First-principles data

Compound, Symmetry, Functional, Calculated VBM–CBM gap [eV]
ordered Cs₀.₅Rb₁.₅Te, #115, HSE03, 2.34
CuNiP₂, #164, PBEsol+DMFT, 0.00
HfPtTe₆Zr, #8, TASK, 0.48
β1-AlCu₃, -, MVS, 0.00
CdSeTe₂Zn₂, #156, HSE12s, 1.12
ordered Mo₀.₇₅W₀.₂₅O₃, #1, DFT-PBEsol, 1.36
LaCd2, P6/mmm, BEEF-vdW, 0.00
Li2NaAuO, P4/mmm, PBEsol+D3, 1.12